DFT results

* vanadium digermanide (P6<sub>2</sub>22, hexagonal): PBEsol+SOC density of states within about 0.4 eV of the Fermi level 0.528 states/eV per atom
* Hf5ZrC3N3 (Amm2), neutral Zr-on-Hf antisite (next to 4 C and 2 N), 24-atom cell, from the pure elements: PET-OMat-S (machine-learned potential) formation energy 0.15 eV